Calculated properties

Y2CoVN4 in P21/c (no spin) was studied in r2SCAN, where its enthalpy of formation equals -1.20 eV/atom.

Within r2SCAN, the barium bismuth copper fluoride BaBiCuF7 in Pc is found to have an enthalpy of formation of -2.87 eV/atom.